According to DFT (LDA), the (10$\bar{1}$0) surface plane of Ga$_{3}$Ge$_{2}$Y$_{3}$Zn in P$\bar{6}$2m (18.3 Å film) has a WF of 3.28 eV.